DFT results

| Crystal | Symmetry | Method | Result |
|---|---|---|---|
| KAgBaCl4 | P21/m | r2SCAN+rVV10 | electron DOS mass mde 0.49 mₑ; effective density of states in the conduction band at 300 K 8.7e+18 per cm³; energy separation between the two lowest conduction bands 1.16 eV; effective mass (holes) 2.3 mₑ; mdh* 6.5 mₑ; VB effective density of states at 300 K 4.1e+20 per cm³ |
| C8H21O4PS | P-1 | r2SCAN+rVV10 | electron DOS mass mde 2.7 mₑ; effective density of states in the conduction band at 300 K 1.1e+20 per cm³; energy separation between the two lowest conduction bands 0.41 eV; mdh* 19 mₑ; VB effective density of states at 300 K 2.1e+21 per cm³; valence-band separation Ev1 − Ev2 0.01 eV |
| C8H20S2Si2 | P-1 | r2SCAN+rVV10 | electron DOS mass mde 7.2 mₑ; effective density of states in the conduction band at 300 K 4.8e+20 per cm³; energy separation between the two lowest conduction bands 0.01 eV; effective mass (holes) 7.3 mₑ; mdh* 6.1 mₑ; VB effective density of states at 300 K 3.8e+20 per cm³ |
| C13H14N4O3S | P-1 | r2SCAN+rVV10 | electron DOS mass mde 5.5 mₑ; effective density of states in the conduction band at 300 K 3.2e+20 per cm³; energy separation between the two lowest conduction bands 0.00 eV; effective mass (holes) 20 mₑ; mdh* 12 mₑ; VB effective density of states at 300 K 1.1e+21 per cm³ |
| Ac3Al2VO9 | P-3m1 | r2SCAN+U | electron DOS mass mde 6.8 mₑ; effective density of states in the conduction band at 300 K 4.5e+20 per cm³; energy separation to the next conduction band of the same spin 1.11 eV; effective mass (holes) 7.4 mₑ; mdh* 7.4 mₑ; VB effective density of states at 300 K 5e+20 per cm³ |
| K2MgWO2(PO4)2 | P41212 | DFT-r2SCAN | electron DOS mass mde 13 mₑ; effective density of states in the conduction band at 300 K 1.2e+21 per cm³; energy separation between the two lowest conduction bands 0.00 eV; effective mass (holes) 26 mₑ; mdh* 14 mₑ; VB effective density of states at 300 K 1.4e+21 per cm³ |
| Pb2SCl2 | P-3m1 | r2SCAN+rVV10 | electron DOS mass mde 0.88 mₑ; effective density of states in the conduction band at 300 K 2.1e+19 per cm³; energy separation between the two lowest conduction bands 1.42 eV; effective mass (holes) 0.77 mₑ; mdh* 0.77 mₑ; VB effective density of states at 300 K 1.7e+19 per cm³ |
| CsAcNb2O7 | P4/mmm | DFT-r2SCAN | electron DOS mass mde 1.5 mₑ; effective density of states in the conduction band at 300 K 4.8e+19 per cm³; energy separation between the two lowest conduction bands 0.02 eV; effective mass (holes) 2.6 mₑ; mdh* 5.2 mₑ; VB effective density of states at 300 K 3e+20 per cm³ |
| C26H22N4O6 | P-1 | r2SCAN+rVV10 | electron DOS mass mde 6.4 mₑ; effective density of states in the conduction band at 300 K 4.1e+20 per cm³; energy separation between the two lowest conduction bands 0.03 eV; mdh* 20 mₑ; VB effective density of states at 300 K 2.2e+21 per cm³; valence-band separation Ev1 − Ev2 0.12 eV |
| Sr2BiScO6 | Fm-3m | DFT-r2SCAN | electron DOS mass mde 1.1 mₑ; effective density of states in the conduction band at 300 K 3e+19 per cm³; energy separation between the two lowest conduction bands 3.10 eV; effective mass (holes) 2.0 mₑ; mdh* 5.8 mₑ; VB effective density of states at 300 K 3.5e+20 per cm³ |
| FeSnF6 | C2/m | r2SCAN+U | electron DOS mass mde 0.59 mₑ; effective density of states in the conduction band at 300 K 1.1e+19 per cm³; energy separation to the next conduction band of the same spin 1.06 eV; effective mass (holes) 40 mₑ; mdh* 18 mₑ; VB effective density of states at 300 K 1.8e+21 per cm³ |
| Cd2(SO4)(OH)2 | P21/c | DFT-r2SCAN | electron DOS mass mde 0.43 mₑ; effective density of states in the conduction band at 300 K 7e+18 per cm³; energy separation between the two lowest conduction bands 1.84 eV; effective mass (holes) 5.4 mₑ; mdh* 6.5 mₑ; VB effective density of states at 300 K 4.2e+20 per cm³ |
| TlMnScTe3 | Cmcm | r2SCAN+rVV10 | electron DOS mass mde 4.9 mₑ; effective density of states in the conduction band at 300 K 2.7e+20 per cm³; energy separation to the next conduction band of the same spin 0.00 eV; effective mass (holes) 0.64 mₑ; mdh* 1.6 mₑ; VB effective density of states at 300 K 5.2e+19 per cm³ |
| Li2TlMnCl8 | P-1 | r2SCAN+U | electron DOS mass mde 3.7 mₑ; effective density of states in the conduction band at 300 K 1.8e+20 per cm³; energy separation to the next conduction band of the same spin 1.20 eV; energy separation to the opposite-spin conduction band minimum 1.10 eV; effective mass (holes) 3.4 mₑ; mdh* 2.4 mₑ |
| C18H26N2O20Yb2 | P-1 | r2SCAN+rVV10 | electron DOS mass mde 22 mₑ; effective density of states in the conduction band at 300 K 2.5e+21 per cm³; energy separation to the next conduction band of the same spin 0.00 eV; energy separation to the opposite-spin conduction band minimum 2.49 eV; effective mass (holes) 36 mₑ; mh* (∥ layers) 35 mₑ |
| C11H7ClO3 | P-1 | r2SCAN+rVV10 | electron DOS mass mde 14 mₑ; effective density of states in the conduction band at 300 K 1.3e+21 per cm³; energy separation between the two lowest conduction bands 0.09 eV; effective mass (holes) 10 mₑ; mdh* 6.7 mₑ; VB effective density of states at 300 K 4.4e+20 per cm³ |
| MnTi(SO4)3 | R3c | r2SCAN+U | electron DOS mass mde 12 mₑ; effective density of states in the conduction band at 300 K 1.1e+21 per cm³; energy separation to the next conduction band of the same spin 0.00 eV; mdh* 29 mₑ; VB effective density of states at 300 K 4e+21 per cm³; splitting between the top valence band and the next same-spin band 0.00 eV |
| Nb3PoBr7 | P3m1 | r2SCAN+rVV10 | electron DOS mass mde 6.4 mₑ; effective density of states in the conduction band at 300 K 4.1e+20 per cm³; energy separation between the two lowest conduction bands 0.63 eV; effective mass (holes) 9.0 mₑ; mdh* 11 mₑ; VB effective density of states at 300 K 9.8e+20 per cm³ |
| BaAgHgF6 | P1 | DFT-r2SCAN | electron DOS mass mde 14 mₑ; effective density of states in the conduction band at 300 K 1.3e+21 per cm³; energy separation to the next conduction band of the same spin 1.55 eV; energy separation to the opposite-spin conduction band minimum 1.57 eV; effective mass (holes) 34 mₑ; mdh* 20 mₑ |
| Sr5O(PO4)3 | P63/m | DFT-r2SCAN | electron DOS mass mde 11 mₑ; effective density of states in the conduction band at 300 K 9.3e+20 per cm³; energy separation to the next conduction band of the same spin 4.31 eV; effective mass (holes) 14 mₑ; mdh* 14 mₑ; VB effective density of states at 300 K 1.3e+21 per cm³ |
| K5AuF8 | I-4 | DFT-r2SCAN | electron DOS mass mde 7.8 mₑ; effective density of states in the conduction band at 300 K 5.5e+20 per cm³; energy separation between the two lowest conduction bands 3.26 eV; effective mass (holes) 47 mₑ; mdh* 42 mₑ; VB effective density of states at 300 K 6.9e+21 per cm³ |
| MnTaMoO6 | P42nm | r2SCAN+U | electron DOS mass mde 7.5 mₑ; effective density of states in the conduction band at 300 K 5.2e+20 per cm³; energy separation to the next conduction band of the same spin 0.00 eV; effective mass (holes) 1.7 mₑ; mdh* 5.2 mₑ; VB effective density of states at 300 K 3e+20 per cm³ |
| AgCmS2 | P21/c | DFT-r2SCAN | electron DOS mass mde 0.59 mₑ; effective density of states in the conduction band at 300 K 1.1e+19 per cm³; energy separation to the next conduction band of the same spin 0.47 eV; effective mass (holes) 1.1 mₑ; mdh* 3.5 mₑ; VB effective density of states at 300 K 1.6e+20 per cm³ |
| PbUO4 | C2/c | DFT-r2SCAN | electron DOS mass mde 48 mₑ; effective density of states in the conduction band at 300 K 8.4e+21 per cm³; energy separation between the two lowest conduction bands 0.00 eV; effective mass (holes) 1.7 mₑ; mdh* 3.1 mₑ; VB effective density of states at 300 K 1.4e+20 per cm³ |
| C4H8ClN5 | P-1 | r2SCAN+rVV10 | electron DOS mass mde 3.4 mₑ; effective density of states in the conduction band at 300 K 1.5e+20 per cm³; energy separation between the two lowest conduction bands 0.18 eV; effective mass (holes) 15 mₑ; mdh* 13 mₑ; VB effective density of states at 300 K 1.2e+21 per cm³ |
| Na4Cr3NpS8 | R-3m | DFT-r2SCAN | electron DOS mass mde 3.2 mₑ; effective density of states in the conduction band at 300 K 1.5e+20 per cm³; energy separation to the next conduction band of the same spin 0.11 eV; effective mass (holes) 25 mₑ; mdh* 15 mₑ; VB effective density of states at 300 K 1.4e+21 per cm³ |
| CaLa3VO8 | Cmcm | DFT-r2SCAN | electron DOS mass mde 6.8 mₑ; effective density of states in the conduction band at 300 K 4.4e+20 per cm³; energy separation between the two lowest conduction bands 0.00 eV; effective mass (holes) 2.5 mₑ; mdh* 6.4 mₑ; VB effective density of states at 300 K 4e+20 per cm³ |
| NpHI6 | C2/m | r2SCAN+rVV10 | electron DOS mass mde 6.8 mₑ; effective density of states in the conduction band at 300 K 4.4e+20 per cm³; energy separation to the next conduction band of the same spin 0.14 eV; effective mass (holes) 1.1 mₑ; mdh* 1.6 mₑ; VB effective density of states at 300 K 5.2e+19 per cm³ |
| Ba4Nd4Zn3PtO15 | P63mc | DFT-r2SCAN | electron DOS mass mde 5.6 mₑ; effective density of states in the conduction band at 300 K 3.3e+20 per cm³; energy separation between the two lowest conduction bands 0.01 eV; effective mass (holes) 14 mₑ; mdh* 18 mₑ; VB effective density of states at 300 K 1.9e+21 per cm³ |
| Na6SnO5 | I4mm | DFT-r2SCAN | electron DOS mass mde 0.36 mₑ; effective density of states in the conduction band at 300 K 5.4e+18 per cm³; energy separation between the two lowest conduction bands 3.88 eV; effective mass (holes) 4.2 mₑ; mdh* 4.1 mₑ; VB effective density of states at 300 K 2.1e+20 per cm³ |
| LiLaBe2H8 | P-3 | DFT-r2SCAN | electron DOS mass mde 2.9 mₑ; effective density of states in the conduction band at 300 K 1.3e+20 per cm³; energy separation between the two lowest conduction bands 0.00 eV; effective mass (holes) 1.2 mₑ; mdh* 4.4 mₑ; VB effective density of states at 300 K 2.4e+20 per cm³ |
| RbLiLa2Se4 | Cmcm | r2SCAN+rVV10 | electron DOS mass mde 0.86 mₑ; effective density of states in the conduction band at 300 K 2e+19 per cm³; energy separation between the two lowest conduction bands 0.00 eV; effective mass (holes) 1.4 mₑ; mdh* 3.1 mₑ; VB effective density of states at 300 K 1.4e+20 per cm³ |